Simulation summary

Q: What does ωB97X-D3(BJ) give for gaseous HfCl2(OMe) (name: dichloro(methoxo)hafnium)?
A: The r(Hf-Cl) (center to ligand) is 2.351 Å, the internuclear separation R(Hf–O) is 1.888 Å, the θ_Cl-Hf-Cl is 124 ° and the Cl-Hf-O bond angle is 118 °.

Task: estimate the ωB97X-D3(BJ) result for the gas-phase reaction HfCpCl3 + SiH3OSiOSiH3 → Hf(SiCl(OSiH3)2)CpCl2 (second reactant: a molecular model of a twofold Si, which is a silylene; surface modeled: silica).
Answer: d(Hf-Cl) for the reacting bond of reactant 1 2.35 Å, Hf–Cl Mayer bond order in the first reactant (reacting bond) 1.10 and Hf partial charge in the first reactant (Hirshfeld scheme) 0.56 e

Task: estimate the ωB97X-D3(BJ) result for gaseous HfCl2(OEt)⁻ (singlet, anion of: dichloro(ethoxo)hafnium).
Answer: r(Hf-Cl) (center to ligand) 2.407 Å, internuclear separation R(Hf–O) 1.919 Å, θ_Cl-Hf-Cl 128 °, smallest angle subtended at hafnium by its chlorine and oxygen neighbours 115 ° and maximum Cl-Hf-O angle 117 °

Q: What does ωB97X-D3(BJ) give for the transition state for gas-phase ligand exchange between HfCl4 and Si2H6 to give HfHCl3 and SiH3SiH2Cl (singlet PES)?
A: The breaking hafnium–chlorine bond distance is 2.57 Å, the order of the breaking hafnium-chlorine bond from Mayer analysis is 0.52, the breaking silicon–hydrogen bond distance is 1.73 Å, the order of the breaking silicon-hydrogen bond from Mayer analysis is 0.42, the r(Hf–H) for the bond being formed is 1.93 Å and the Hf–H Mayer bond order (forming bond) is 0.47.

Q: What does ωB97X-D3(BJ) give for the transition state of the gas-phase reaction HfCp2Cl2 + SiH3OH → Hf(OSiH3)Cp2Cl + HCl (singlet path; second reactant: a molecular model of a lone silanol, in its smallest model; surface modeled: silica)?
A: The breaking hafnium–chlorine bond distance is 3.36 Å, the order of the breaking hafnium-chlorine bond from Mayer analysis is 0.35, the breaking hydrogen–oxygen bond distance is 1.13 Å, the order of the breaking hydrogen-oxygen bond from Mayer analysis is 0.51, the r(Hf–O) for the bond being formed is 2.13 Å and the Hf–O Mayer bond order (forming bond) is 0.58.

Q: What does ωB97X-D3(BJ) give for gaseous HfCl(OH)2⁺ (singlet, cation of: chlorodihydroxohafnium)?
A: The internuclear separation R(Hf–Cl) is 2.288 Å, the r(Hf-O) (center to ligand) is 1.863 Å, the smallest angle subtended at hafnium by its chlorine and oxygen neighbours is 112 °, the maximum Cl-Hf-O angle is 113 ° and the θ_O-Hf-O is 114 °.

Q: What does ωB97X-D3(BJ) give for the activated complex of the gas-phase reaction in which SiH2Cl2 silylates HfCl4 to yield Hf(SiHCl2)Cl3 and HCl (singlet PES)?
A: The breaking hafnium–chlorine bond distance is 2.65 Å, the order of the breaking hafnium-chlorine bond from Mayer analysis is 0.48, the breaking hydrogen–silicon bond distance is 2.05 Å, the order of the breaking hydrogen-silicon bond from Mayer analysis is 0.20, the r(Hf–Si) for the bond being formed is 2.77 Å and the Hf–Si Mayer bond order (forming bond) is 0.54.

Q: What does ωB97X-D3(BJ) give for the vapor-phase conversion of HfCl4 and SiH2I2 into HfCl3I and SiH2ClI by exchange of ligands?
A: The d(Hf-Cl) for the reacting bond of reactant 1 is 2.31 Å, the Hf–Cl Mayer bond order in the first reactant (reacting bond) is 1.17, the Hf partial charge in the first reactant (Hirshfeld scheme) is 0.66 e, the internuclear distance of the reacting Si–I bond in the second reactant is 2.41 Å, the MBO of the reacting Si–I bond in reactant 2 is 1.18 and the Si Hirshfeld charge (reactant 2) is 0.24 e.